Computed values

compound; symmetry; case; method; electron affinity χ [eV]
Na3ClI2; P-3m1; (11-20) surface, 4.4 Å film; BLYP; 1.65